According to r2SCAN, antipolar orthorhombic (Pbca) Hf0.5Zr0.5O2 with Dy on 6.25% of the cation sites and compensating vacancies on 1.56% of the O sites (stress-free, one quasi-random Hf15Zr15Dy2O63 cell) (remark: not checked against measurements) has a total energy relative to the ferroelectric orthorhombic phase (Pca21) of -9.2 meV per formula unit.
At the HSE06 on r2SCAN+rVV10 geometries level, antipolar orthorhombic (Pbca) HfO2 with La on 3.12% of the cation sites, Gd on 3.12% of the cation sites and compensating vacancies on 1.56% of the O sites (stress-free, one quasi-random Hf30LaGdO63 cell) (remark: not checked against measurements) shows a total energy relative to the ferroelectric orthorhombic phase (Pca21) of -12.4 meV per formula unit.
At the PBEsol level, ZrO2 with the monoclinic P21/c structure, B acceptors on 12.5% of the cation sublattice, O-site vacancies (3.12%) providing charge compensation (stress-free, Zr28B4O62 SQS supercell, one configuration) (remark: not checked against measurements; the polar phase is strongly distorted) shows a total energy relative to the ferroelectric orthorhombic phase (Pca21) of -57.8 meV per formula unit.
At the r2SCAN+rVV10 level, antipolar o-ZrO2 (Pbca) doped with 6.25 cat.% Sc and with F on 3.12% of the anion sites (stress-free, Zr30Sc2O62F2 SQS supercell, one configuration) (remark: not checked against measurements) shows a total energy relative to the ferroelectric orthorhombic phase (Pca21) of -12.6 meV per formula unit.
At the HSE06 on r2SCAN+rVV10 geometries level, antipolar orthorhombic (Pbca) ZrO2 with Al on 6.25% of the cation sites, Y on 6.25% of the cation sites and compensating vacancies on 3.12% of the O sites (stress-free, one quasi-random Zr28Al2Y2O62 cell) (remark: not checked against measurements; a more distorted form of the stress-free polar phase is lower) shows a total energy relative to the ferroelectric orthorhombic phase (Pca21) of -9.6 meV per formula unit.
At the LDA level, monoclinic P21/c HfO2 with Zr replacing 75% of the cations, the Zr filling neighbouring cation planes one after another, normal to the polar phase's c axis (fully relaxed Zr24Hf8O64 supercell) (remark: not checked against measurements) shows a total energy relative to the ferroelectric orthorhombic phase (Pca21) of -41.7 meV per formula unit.
According to r2SCAN, Hf0.25Zr0.75O2 in the monoclinic P21/c structure with 6.25% O-site vacancies, uncompensated (stress-free, Zr24Hf8O60 SQS supercell, one configuration) (remark: not checked against measurements) has a total energy relative to the ferroelectric orthorhombic phase (Pca21) of -41.4 meV per formula unit.
At the HSE06 on r2SCAN+rVV10 geometries level, tetragonal (P42/nmc) ZrO2 with Ti on 6.25% of the cation sites (stress-free, one quasi-random Zr30Ti2O64 cell) (remark: the same calculation in r2SCAN+rVV10 missed its lab check) shows a total energy relative to the ferroelectric orthorhombic phase (Pca21) of 19.8 meV per formula unit.
At the LDA level, antipolar orthorhombic (Pbca) HfO2 with Sn on 6.25% of the cation sites and uncompensated vacancies on 3.12% of the O sites (stress-free, one quasi-random Hf30Sn2O62 cell) (remark: not checked against measurements) shows a total energy relative to the ferroelectric orthorhombic phase (Pca21) of -15.5 meV per formula unit.
According to r2SCAN, antipolar orthorhombic (Pbca) Hf0.5Zr0.5O2 with Sb on 18.8% of the cation sites and compensating vacancies on 4.69% of the O sites (stress-free, one quasi-random Hf13Zr13Sb6O61 cell) (remark: not checked against measurements; the antipolar phase is strongly distorted) has a total energy relative to the ferroelectric orthorhombic phase (Pca21) of 18.5 meV per formula unit.
At the HSE06 on r2SCAN+rVV10 geometries level, HfO2 in the antipolar Pbca structure with a cation-site Ce doping level of 3.12% (stress-free, Hf31CeO64 SQS supercell, one configuration) (remark: not checked against measurements) shows a total energy relative to the ferroelectric orthorhombic phase (Pca21) of -11.8 meV per formula unit.
According to r2SCAN+rVV10, the antipolar Pbca polymorph of ZrO2 co-substituted with aluminum (6.25% of metal sites) and gallium (6.25% of metal sites) and compensated by oxygen vacancies (3.12% of oxygen sites) (stress-free, Zr28Al2Ga2O62 SQS supercell, one configuration) (remark: not checked against measurements; the polar phase is strongly distorted) has a total energy relative to the ferroelectric orthorhombic phase (Pca21) of 26.7 meV per formula unit.
According to HSE06 on r2SCAN+rVV10 geometries, antipolar orthorhombic (Pbca) ZrO2 with Ce on 6.25% of the cation sites, with the dopants filling adjacent cation planes in turn, normal to the polar phase's c axis (fully relaxed Zr30Ce2O64 supercell) (remark: not checked against measurements) has a total energy relative to the ferroelectric orthorhombic phase (Pca21) of -4.4 meV per formula unit.
According to PBEsol, Yb:ZrO2 in the antipolar Pbca phase, 6.25 cation% Yb, with compensating V_O on 1.56% of O sites (stress-free, Zr30Yb2O63 SQS supercell, one configuration) (remark: not checked against measurements) has a total energy relative to the ferroelectric orthorhombic phase (Pca21) of -7.3 meV per formula unit.
According to LDA, P42/nmc-phase Hf0.5Zr0.5O2 with 3.12% Al and 3.12% Ga cation substitution, compensated by vacancies on 1.56% of the O sites (stress-free, Hf15Zr15AlGaO63 SQS supercell, one configuration) (remark: the same calculation in r2SCAN+rVV10 missed its lab check) has a total energy relative to the ferroelectric orthorhombic phase (Pca21) of -0.1 meV per formula unit.
At the r2SCAN+rVV10 level, antipolar o-ZrO2 (Pbca) doped with 6.25 cat.% Al and with F on 3.12% of the anion sites (stress-free, Zr30Al2O62F2 SQS supercell, one configuration) (remark: not checked against measurements) shows a total energy relative to the ferroelectric orthorhombic phase (Pca21) of 4.4 meV per formula unit.
At the r2SCAN level, P42/nmc-phase Hf0.5Zr0.5O2 with 6.25% Al and 6.25% Ga cation substitution, compensated by vacancies on 3.12% of the O sites (stress-free, Hf14Zr14Al2Ga2O62 SQS supercell, one configuration) (remark: the same calculation in r2SCAN+rVV10 missed its lab check; the polar phase is strongly distorted; the tetragonal cell is distorted, and is tetragonal only on average) shows a total energy relative to the ferroelectric orthorhombic phase (Pca21) of -30.8 meV per formula unit.
At the PBEsol level, Ce-substituted ZrO2 with the tetragonal P42/nmc structure and an Ce cation fraction of 6.25% (stress-free, Zr30Ce2O64 SQS supercell, one configuration) (remark: the same calculation in r2SCAN+rVV10 missed its lab check) shows a total energy relative to the ferroelectric orthorhombic phase (Pca21) of 14.2 meV per formula unit.
According to LDA, Ca:ZrO2 in the antipolar Pbca phase, 3.12 cation% Ca, with compensating V_O on 1.56% of O sites (stress-free, Zr31CaO63 SQS supercell, one configuration) (remark: not checked against measurements) has a total energy relative to the ferroelectric orthorhombic phase (Pca21) of -11.0 meV per formula unit.
According to HSE06 on r2SCAN+rVV10 geometries, P42/nmc-phase HfO2 with 6.25% Y and 3.12% Ce cation substitution, compensated by vacancies on 1.56% of the O sites (stress-free, Hf29Y2CeO63 SQS supercell, one configuration) (remark: the same calculation in r2SCAN+rVV10 missed its lab check) has a total energy relative to the ferroelectric orthorhombic phase (Pca21) of 31.9 meV per formula unit.
At the HSE06 on r2SCAN+rVV10 geometries level, Mg:ZrO2 in the antipolar Pbca phase, 3.12 cation% Mg, with compensating V_O on 1.56% of O sites (stress-free, Zr31MgO63 SQS supercell, one configuration) (remark: not checked against measurements) shows a total energy relative to the ferroelectric orthorhombic phase (Pca21) of -4.5 meV per formula unit.
At the r2SCAN level, Mg:HfO2 in the antipolar Pbca phase, 6.25 cation% Mg, with compensating V_O on 3.12% of O sites (stress-free, Hf30Mg2O62 SQS supercell, one configuration) (remark: not checked against measurements) shows a total energy relative to the ferroelectric orthorhombic phase (Pca21) of -9.4 meV per formula unit.
According to r2SCAN, nickel-doped o-HfO2 (Pbcn), dopant content 6.25% of cation sites, compensating oxygen-vacancy content 3.12% of oxygen sites (stress-free, Hf30Ni2O62 SQS supercell, one configuration) (remark: not checked against measurements) has a total energy relative to the ferroelectric orthorhombic phase (Pca21) of 48.4 meV per formula unit.
At the HSE06 on r2SCAN+rVV10 geometries level, the tetragonal polymorph of ZrO2 (P42/nmc) with 6.25% of its cation sites taken by Ga and 6.25% by Nb (stress-free, Zr28Ga2Nb2O64 SQS supercell, one configuration) (remark: the same calculation in r2SCAN+rVV10 missed its lab check) shows a total energy relative to the ferroelectric orthorhombic phase (Pca21) of 2.2 meV per formula unit.